Computed values

Within PBEsol, ordered Sn$_{0.5}$Si$_{0.5}$O$_{2}$ (Cmmm, no. 65) (+1% uniaxial strain along [001]) is found to have a wavenumber of the lowest-lying optical phonon at the Brillouin zone centre (negative if imaginary) of 139.1 cm-1, an average κ$_{L}$ at room temperature of 25.73 W/(m K) and an average κ$_{L}$ at room temperature (isotopically pure) of 26.72 W/(m K).